Within DFT (PBEsol), a neutral Pt antisite on the Au site in Ca2PtAuN (space group P4/mmm) (30-atom cell, from the pure elements) is found to have a formation energy of 0.12 eV.
Within r2SCAN meta-GGA, the (11-20) surface of Ti3Pt2NiGe3 (space group P3m1) (6.2 Å film) is found to have a work function of 4.31 eV.
Within optPBE-vdW, the (100) surface of Sc5Bi4Se (space group I4/mmm) (8.3 Å film) is found to have a density of states within about 0.2 eV of the Fermi level of 0.549 states/eV per atom.
Within HSE06 hybrid DFT, a neutral N vacancy (site 4 of 4) in Hf4Zr3N7 (space group C2/m) (42-atom cell) is found to have a density of states within about 0.4 eV of the Fermi level of 0.294 states/eV per atom.
Within r2SCAN meta-GGA, substitutional P on the O site (next to 2 Mg) in MgAc2O4 (space group I4/mmm) (1 in 20) is found to have a net spin moment of the cell of 1 μB and a largest spin moment on one atom of 0.397 μB.
Within HSE06 hybrid DFT, the (100) surface of La2AlSi (space group P21/m) (17.5 Å film) is found to have a calculated band gap of 0.00 eV.
Substitutional Mo on the Au site in L12-ordered Au3Cu (1 in 24) was studied in r2SCAN meta-GGA, where its spin polarisation near the Fermi level equals -4.92 %.
Within PBEsol+DMFT, the (10-11) surface of Rh4Co (space group R-3m) (4.6 Å film) is found to have a largest lasting moment of a d shell in the paramagnet of 1.262 μB, a largest instantaneous moment of a d shell of 1.810 μB and a mass enhancement of the quasiparticles of 2.026.
Substitutional Al on the Ga site in Hf2Mn3Ga (space group P63/mmc) (1 in 6) was studied in mBEEF, where its density of states within about 0.4 eV of the Fermi level equals 0.847 states/eV per atom.
Within SOGGA, Pd2Au5Ag2 (space group C2/m) is found to have a calculated band gap of 0.00 eV.
Within DFT (PBEsol), substitutional Ba on the Lu site in LuPO4 (space group I41/a) (1 in 4) is found to have a net spin moment of the cell of 1 μB and a largest spin moment on one atom of 0.167 μB.
Within r2SCAN meta-GGA, Mg4YPt5 (space group P4/mmm) is found to have a formation energy of -0.94 eV/atom.
The (101) surface of LuPb2 (space group I4/mmm) (10.9 Å film) was studied in PBEsol+D3(BJ) (remark: doubtful: it includes the strain energy of another functional's geometry), where its surface energy equals 1.17 J/m2.
Within optPBE-vdW, a neutral Bi interstitial in PtPd3Bi8 (space group R-3) (24-atom cell) (remark: doubtful: the cells may differ in a second way, such as a distortion that only some of them made, so their differences needn't come from the stated change) is found to have a density of states within about 0.4 eV of the Fermi level of 0.485 states/eV per atom.
Substitutional Br on the Te site in HgZn3Se3Te (space group P3m1) (1 in 4) was studied in r2SCAN meta-GGA, where its lattice constant a equals 4.088 Å, its lattice constant c equals 14.11 Å, its mean distance from the doped site to its 4 nearest neighbours equals 2.868 Å and its change in volume per atom equals -0.630 %.
A neutral Nb-on-Al antisite (next to 6 Al and 6 Nb) in TiNbAlN (space group P-6m2) (32-atom cell) was studied in DFT-LDA, where its density of states within about 0.4 eV of the Fermi level equals 0.478 states/eV per atom.